{"formula": "[Au(C3H4N2)2]⁺ in aqueous solution", "case": "linear, singlet, ligand bound by 2 ring N, protonated at ring N ×2; ligand, in any protonation state: pyrazole", "xc": "B3LYP-D4/C-PCM with no outer waters", "r(N–H) for the most positive H [Å]": 1.019, "ZPVE [kJ mol⁻¹]": 385.6, "gold coordination number (CN)": 2}